## ScAl2BP4 in P3m1
DFT (PBEsol) results
hole mass (harmonic mean over directions): 0.495 m_e

## ordered ScGa0.5Al0.5O3 in R3, +2.25% shear deformation between [0001] and [1-100]
DFT (PBE) results
remark: doubtful
hole mass (harmonic mean over directions): 1.555 m_e

## W2SSeTe2 in P3m1, at 0.5 GPa
r2SCAN+rVV10 results
hole mass (harmonic mean over directions): 0.878 m_e

## MgZnAs2O7 in C2/m, ordered C2 structure with 67% unlike-atom pairs
PBEsol+D3 results
hole mass (harmonic mean over directions): 2.651 m_e

## lanthanum lutetium oxide in P3m1
DFT (PBE) results
hole mass (harmonic mean over directions): 1.175 m_e

## GeS2 in Ibam, -1.2% biaxial strain in the (001) plane
SCAN results
hole mass (harmonic mean over directions): 1.724 m_e

## K2P4S7 in C2/c
DFT (r2SCAN) results
remark: doubtful
hole mass (harmonic mean over directions): 2.509 m_e

## ordered Si0.1Ge0.9 in Imm2
DFT (r2SCAN) results
hole mass (harmonic mean over directions): 0.073 m_e

## MgCd5Se3Te3 in P3m1, uniaxial strain ε = +0.5% along [0001]
DFT (PBEsol) results
remark: doubtful: the gap is so narrow that the bands may be inverted
hole mass (harmonic mean over directions): 0.174 m_e

## ScY2AlO6 in P-6m2
DFT (PBEsol) results
hole mass (harmonic mean over directions): 1.414 m_e

## ordered Mg0.4Cd0.2Zn0.4O in R3m
mBJ results
hole mass (harmonic mean over directions): 1.334 m_e

## ordered Ge0.25Si0.75O2 in C2, (001) in-plane biaxial strain of +1%, no out-of-plane cell relaxation
GLLB-SC results
remark: doubtful
hole mass (harmonic mean over directions): 2.914 m_e

## ordered Ga0.5Al0.5P in P3m1, uniaxial strain ε = -0.75% along [11-20]
DFT (PBE) results
hole mass (harmonic mean over directions): 0.312 m_e
energy relative to the unstrained cell: 0.506 meV/atom
uniaxial stress, positive in tension: -0.984 GPa

## ordered In0.5Al0.5P in R3m, under biaxial strain of +2% in the (0001) plane
DFT (PBE) results
hole mass (harmonic mean over directions): 0.284 m_e
energy relative to the unstrained cell: 8.553 meV/atom
mean in-plane stress, positive in tension: 2.827 GPa

## ordered ZnSn0.5Si0.5O3 in R3, under biaxial strain of +2.4% in the (0001) plane
mBJ results
remark: doubtful
hole mass (harmonic mean over directions): 3.506 m_e

## PbSnSSe in Pm, (001) in-plane biaxial strain of -3%, no out-of-plane cell relaxation
DFT (LDA) results
remark: doubtful: the gap is so narrow that the bands may be inverted
hole mass (harmonic mean over directions): 0.315 m_e

## CdZn2Se3 in P3m1
PBE+D3 results
hole mass (harmonic mean over directions): 0.220 m_e

## CsRbTeI6 in F-43m
DFT (PBEsol) results
remark: doubtful
hole mass (harmonic mean over directions): 0.749 m_e

## chalcopyrite MgSiAs2 in I-42d
DFT (PBEsol) results
hole mass (harmonic mean over directions): 0.218 m_e
shear modulus (Hill average): 27.03 GPa
Young's modulus (Hill average): 70.85 GPa
elastic constant C11: 99.40 GPa
elastic constant C12: 45.32 GPa

## ZnSnO2 in P4mm
r2SCAN+D3(BJ) results
hole mass (harmonic mean over directions): 0.877 m_e

## GaAl2P3 in P3m1, under biaxial strain of -1% in the (11-20) plane
DFT (PBEsol) results
hole mass (harmonic mean over directions): 0.293 m_e
energy relative to the unstrained cell: 2.358 meV/atom
mean in-plane stress, positive in tension: -1.802 GPa

## NaNbS2 in P63/mmc, under biaxial strain of -3% in the (10-10) plane
DFT (PBE) results
hole mass (harmonic mean over directions): 0.617 m_e
energy relative to the unstrained cell: 18.58 meV/atom
mean in-plane stress, positive in tension: -5.502 GPa

## InTe in P63/mmc
r2SCAN+rVV10+SOC results
hole mass (harmonic mean over directions): 0.165 m_e
shear modulus (Hill average): 13.10 GPa
Young's modulus (Hill average): 32.93 GPa
elastic constant C11: 55.57 GPa
elastic constant C12: 17.67 GPa
experiment: InTe (tetragonal, I4/mcm): hole mass 0.26 m_e

## molybdenum(IV) telluride, 2D sheet
DFT (LDA) results
hole mass (harmonic mean over directions): 0.669 m_e

## ordered Ge0.5Si0.5O2 in C2221, +3.6% shear deformation between [010] and [100]
DFT (PBE) results
hole mass (harmonic mean over directions): 2.720 m_e
energy relative to the unstrained cell: 1.595 meV/atom
shear stress: 0.945 GPa

## LaYScAlO6 in R3
SCAN results
remark: doubtful
hole mass (harmonic mean over directions): 1.067 m_e

## ordered Ba0.5Sr0.5Zr0.5Ti0.5O3 in F-43m
DFT (PBEsol) results
remark: doubtful
hole mass (harmonic mean over directions): 1.160 m_e

## Mg2Cd4S5Se in P3m1
DFT (PBE) results
hole mass (harmonic mean over directions): 0.491 m_e

## ordered K0.5Li0.5Ta0.5Nb0.5O3 in R3
SCAN results
remark: doubtful
hole mass (harmonic mean over directions): 1.962 m_e

## YGaAlN3 in P3m1, on the lattice of ScGaAlN3
DFT (PBE) results
hole mass (harmonic mean over directions): 0.938 m_e

## ordered Sc0.5In0.5N in Pmmn
DFT (PBE) results
remark: doubtful
hole mass (harmonic mean over directions): 0.598 m_e

## MgMn2O4 in Fddd
WC results
hole mass (harmonic mean over directions): 3.545 m_e
largest spin moment on one atom: 3.576 μB